PBE predicts that Rh/Ir(111) under −1% strain has a d-band centre position Ed of -2.05 eV, a min. ΔEex with the 2nd layer of -0.03 eV, an energy of adsorbed OH above the scaling-relation value of -0.06 eV and an overpotential for the oxygen reduction reaction of 1.36 V.